First-principles data

HISS predicts that the (110) surface of Sc6S5 (C2/m) (10.3 Å film) has a theoretical band gap of 0.0 eV. DFT (LDA) gives the Hf2TiO6 (001) surface (P42/mnm) (14.0 Å film) a theoretical band gap of 2.6 eV. DFT-r2SCAN predicts that the TaW2Mo (010) surface (Imm2) (11.2 Å film) has a theoretical band gap of 0.0 eV. CAM-B3LYP predicts that SrZn2F6 (P-31m) has a theoretical band gap of 10.2 eV. HISS+SOC predicts that the ZrMo2SiC4 (11-20) surface (P3m1) (6.8 Å film) (remark: doubtful) has a theoretical band gap of 0.3 eV. DFT-PBEsol gives the Zr4NO (110) surface (I41md) (8.0 Å film) a theoretical band gap of 0.0 eV. DFT-HSE06 predicts that the La2Pt3NiIn2 (11-20) surface (P3m1) (11.4 Å film) has a theoretical band gap of 0.0 eV. DFT-r2SCAN predicts that the La4InGa3 (11-20) surface (R-3m) (5.3 Å film) has a theoretical band gap of 0.0 eV. optB88-vdW predicts that the Pb4SnSeTe4 (11-20) surface (R-3m) (6.7 Å film) has a theoretical band gap of 0.0 eV. DFT-HSE06 predicts that the CuCdAlTe3 (010) surface (Cm) (6.5 Å film) has a theoretical band gap of 1.6 eV. DFT-HSE06 predicts that a sheet of MnC2O6 (R-3) (4 layers) has a theoretical band gap of 3.3 eV. DFT-HSE06 predicts that Cu8In6Sn6Bi3Sb (Pm) has a theoretical band gap of 0.0 eV. HISS gives a thin film exposing the (100) face of Ta4W (about 7 Å thick ({210} on the underlying cubic axes), with Nb for the outermost Ta) a theoretical band gap of 0.0 eV. DFT-HSE06 gives the Sc2SbTe (110) surface (P4/mmm) (5.8 Å film) a theoretical band gap of 0.0 eV. DD-RSH-CAM predicts that K2CuSb (Cmcm) has a theoretical band gap of 2.0 eV. DFT-PBEsol gives a (001) film of InSn2 (about 7 Å thick, with Si for the outermost Sn) a theoretical band gap of 0.0 eV. DFT-HSE06 predicts that CoCl3 (P-31m) has a theoretical band gap of 3.4 eV. mTASK gives SiCO4 (P1) a theoretical band gap of 9.9 eV. DFT-HSE06 gives the (001) surface of Ca2NF (Fd-3m) (12.3 Å film) a theoretical band gap of 2.1 eV. HISS predicts that the ZnAl3 (110) surface (P4/mmm) (8.0 Å film) has a theoretical band gap of 0.0 eV. DFT-PBEsol predicts that Nb2WRh3Al6 (Cmmm) has a theoretical band gap of 0.0 eV. HISS predicts that Ta2W2VC5 (I4/mmm) has a theoretical band gap of 0.0 eV. DFT-r2SCAN predicts that a thin film exposing the (100) face of Al2BP3 (about 7 Å thick (on the ordered crystal's own axes), with As for the outermost P) has a theoretical band gap of 0.9 eV. DD-r²SCANH predicts that Mg2Cd3SeSTe3 (C2221) has a theoretical band gap of 2.4 eV. DFT-HSE06 predicts that the MgAg3 (0001) surface (P63/mmc) (7.1 Å film) has a theoretical band gap of 0.0 eV. DFT-PBEsol gives the HoTl3 (111) surface (Pm-3m) (10.8 Å film) a theoretical band gap of 0.0 eV. DFT-HSE06 predicts that the BaEr2NiO5 (100) surface (Immm) (3.7 Å film) has a theoretical band gap of 3.3 eV. DFT (LDA) gives the (100) surface of Rh8In (I4/mmm) (8.1 Å film) a theoretical band gap of 0.0 eV. HSEsol predicts that the V3Mo (110) surface (Cmcm) (4.9 Å film) has a theoretical band gap of 0.0 eV. HISS gives the Ti4InGeC2 (11-20) surface (P-6m2) (6.2 Å film) a theoretical band gap of 0.0 eV. DFT-HSE06 gives Ni4Cu (I4/m) a theoretical band gap of 0.0 eV. DFT-HSE06 predicts that V6IrAu (Pm-3) has a theoretical band gap of 0.0 eV.